Calculated properties

Task: estimate the r²SCAN result for the (120) surface of AgTeO2(NO3) in Pbcn (ending in half a plane of Ag2O4 over O, O, Te, O, N, N, O, Te, O, O, Ag2O4 and O).
Answer: E$_{CBM}$ − E$_{SS}$ (lowest unoccupied surface state) 0.14 eV and isotropic surface stress f (tensile positive) 0.6 N/m